Calculated properties

CaAl2Ga2O7 [P-1]
functional: r2SCAN+D3(BJ)-ATM
remark: doubtful: it includes the strain energy of another functional's geometry
excess enthalpy over a mechanical mixture of C2/c CaGa4O7 and C2/c CaAl4O7: 2.921 meV/atom